According to r²SCAN+rVV10, the band of the umbrella of CH3 bonded to O (3 modes per cell) at the reacting site before the step O-Hf(OMe)3* + H2O → O-Hf(OH)(OMe)2* + MeOH (earlier: Hf(OMe)4 monomer binds at O-H and loses OMe as MeOH) on α-cristobalite SiO2(101) slab bearing 4.9 single silanols (≡Si-OH) per square nanometer of surface (simulation cell of 1.6 nm²) (remark: not checked against measurements) has a per-cell infrared absorption intensity for light polarized normal to the surface of 0.5 km/mol.